Q: What does r²SCAN give for Ca2Ir2Al3 (space group C2/m)?
A: The ε′(633 nm) is -4.1 and the imaginary permittivity ε″ at 633 nm is 10.

Q: What does r²SCAN give for ZnSiP (space group C2/m)?
A: The ε′(633 nm) is 15 and the imaginary permittivity ε″ at 633 nm is 2.3.